Calculations on CuGeON in Pmc21 with r²SCAN yield a maximum longitudinal piezoelectric coefficient e_33* of 0.58 C/m2, a maximum longitudinal piezoelectric strain coefficient of 7.8 pC/N, a maximum shear piezoelectric charge constant of 8.8 pC/N, an absolute value of the hydrostatic piezoelectric modulus d_h of 5.1 pC/N, a maximum g_33 over all directions of 115 mV m/N and a maximum k_t² of 5.2 %.
With r²SCAN, we obtain for Dy2 O14 S2 Te2 Zn1 in P-1, No. 2 a total (electronic + ionic) dielectric constant of 9.2.
Calculations on Ho2 O2 S1 in P-3m1, No. 164 (600 K) with r²SCAN yield a median MFP of heat-carrying phonons of 27 nm, a median group speed of heat-conducting phonon modes of 2.6 km s⁻¹ and a median τ of heat-carrying phonons of 10 ps.
With PBEsol with spin–orbit coupling, we obtain for W3Mo in I4/mmm a temperature coefficient of resistivity at 300 K of 0.37 % per K, a ρ(77 K) of 0.77 μΩ-cm, a resistivity of a 8 nm nanowire along the most favorable of the three axes at 300 K of 17 μΩ-cm, a current-weighted electron mean free path at 300 K of 16 nm, a transport relaxation time τ_tr (Drude model, 300 K) of 16 fs and a κ_el at 300 K from the Wiedemann–Franz relation of 120 W m-1 K-1.